formula & system & functional & remark & anisotropic hf constant b(¹⁸¹Ta) (defined by A∥ = a + 2b) [MHz] \\
\hline
beta-N$_4$Si$_3$ & $\mathrm{Ta_{i}}$ defect, charge 0, spin 1/2, about S6 symmetry, nucleus: Ta with 6 N at 2.44 Å and 6 Si at 2.76 Å, part of the defect and with the most spin & DD-PBE0 on HSE06 geometries & transition-metal guests' couplings missed their lab check; the orbital term is left out, and may be large; the isotropic part lacks core polarization & -1.48 \\